Simulation summary

Formula	Symmetry	Functional	Result
ordered SnPI₀.₅Br₀.₅	Cm	GGA-PBEsol	average I nearest-neighbor distance 2.929 Å; average Br nearest-neighbor distance 2.839 Å
Cs₂TiBrI₂Cl₃	Cm	DFT-LDA	average I nearest-neighbor distance 2.757 Å; average Cl nearest-neighbor distance 2.304 Å
Cs4HfZrI8Br4	C2/m	GGA-PBEsol	average I nearest-neighbor distance 2.850 Å; average Br nearest-neighbor distance 2.588 Å